First-principles data

| Formula | Symmetry | System | Functional | Result |
|---|---|---|---|---|
| AgSn<sub>3</sub>(001) slab | Pmmm | - | DFT (r2SCAN) | surface energy 0.30 J/m2 |
| CrTiNbO<sub>6</sub>(100) slab | P-42<sub>1</sub>m | - | r2SCAN+U | surface energy 1.18 J/m2 |
| SrMo2O7 | P21/c | (001) surface | DFT (r2SCAN) | surface energy 0.16 J/m2 |
| Ti<sub>2</sub>GeN | P6<sub>3</sub>/mmc | - | DFT (r2SCAN) | magnetic moment 0.00 μB/atom |